Within transition-state theory on rev-vdW-DF2//r2SCAN+rVV10, bis(ethylcyclopentadienyl)ruthenium adsorbed on a full inhibitor layer of pyridine (bound by pyridine → C5H4N* + ½ H2; 4.7 per nm²) on clean W(110) (lateral cell area: 1.48 nm²) (remark: not checked against measurements; with estimated vibrations) is found to have a log10(k_des/s⁻¹) for molecular desorption at 150 °C of 11.8.

Within transition-state theory on optB88-vdW//r2SCAN+rVV10, bis(ethylcyclopentadienyl)ruthenium adsorbed on a full inhibitor layer of (dimethylamino)trimethylsilane (bound by SiMe3(NMe2) + H* → SiC3H9* + C2H7N; 2.5 per nm²) on α-cristobalite SiO2(101) slab terminated by single silanols at a coverage of 4.9 nm⁻² (lateral cell area: 1.63 nm²) (remark: not checked against measurements; with estimated vibrations) is found to have a log10(k_des/s⁻¹) for molecular desorption at 150 °C of 9.6, a log10(k_des/s⁻¹) for molecular desorption at 250 °C of 11.3 and a log10(k_des/s⁻¹) for molecular desorption at 350 °C of 12.4.